Simulation summary

## O-deficient site (V_O) with added N close to the a-HfO2/a-InGaZn4O7 interface, within non-crystalline InGaZn4O7, 1.8 Å from interface no. 1
TASK results
remark: one site in one model; the glass itself may hold the carrier; includes a wider rearrangement of the stack; the same calculation in HSE06 missed its lab check
thermodynamic charge-state transition energy (+4/+3) measured from the valence band top of amorphous InGaZn4O7: 0.71 eV

## an O vacancy near the interface of amorphous Al2O3 on amorphous InGaZn4O7, 3.0 Å into the amorphous Al2O3 from interface 2, at a site bonded to 3 Al
TASK results
remark: one site in one model; a metastable level in HSE06; the same calculation in HSE06 missed its lab check
thermodynamic charge-state transition energy (+1/0) measured from the valence band top of amorphous InGaZn4O7: 1.80 eV